formula & space group & functional & magnetic moment [μB/atom] \\
\hline
Mn$_2$CoPtNi$_4$ & Pmm2, #25 & r²SCAN & 1.5 \\